First-principles data

Task: estimate the r²SCAN result for a P atom occupying an O lattice site (P_O) in m-hafnium oxide (q = +1, 3-fold coordinated O site, host O–Hf bond lengths 2.04–2.14 Å).
Answer: Bader effective charge of an individual O atom at a distance of 4.0 Å from the defect center -1.34 e, Bader effective charge of an individual O atom at a distance of 4.2 Å from the defect center -1.34 e and Bader effective charge of an individual O atom at a distance of 4.5 Å from the defect center -1.34 e

Task: estimate the r2SCAN on r2SCAN+rVV10 geometries result for an O atom (in CH3Cl2HfO; bonded to C and Hf; accepting an H bond from O) of the adsorbed product of the step O-HfCl3* + MeOH → O-HfCl2(OMe)* + HCl (earlier: HfCl4 binds at O-H and loses Cl as HCl) on α-cristobalite SiO2(101) with 4.9 single silanols per nm² (coverage 0.61 per nm²) (remark: the product may have lower forms).
Answer: ground-state QTAIM charge of O -1.20 e, atoms-in-molecules (AIM) charge on O with the core vacancy present and its charge counted -0.70 e and ΔN_Bader of the adsorbate (core-hole state minus ground state, overestimates charge transfer) 0.15